First-principles data

Calculations on tetragonal CrNi5Cu2 (#139) with DFT (r2SCAN) yield a formation enthalpy of 0.04 eV atom⁻¹.
Calculations on rhombohedral Cd2Sc3AlO8 (#166) with WC (remark: doubtful: it includes the strain energy of another functional's geometry) yield a formation enthalpy of -2.78 eV atom⁻¹.
Calculations on rhombohedral Cd7S5SeTe (#160) with DFT (LDA) (remark: doubtful: it includes the strain energy of another functional's geometry) yield a formation enthalpy of -0.55 eV atom⁻¹.
Calculations on B2SbAs (Cm) (Cm order with 44% unlike pairs) with PET-MAD-S 1.6 (machine-learned potential) yield a formation enthalpy of 0.16 eV atom⁻¹.